Q: What does HSE06 give for LiTl4F5 (I4/m)?
A: The theoretical band gap Eg is 3.26 eV.